At the r2SCAN meta-GGA level, La$_2$AsSb in R$\bar{3}$m shows a N(E) within ~0.4 eV of E$_F$ of 0.121 states/eV per atom.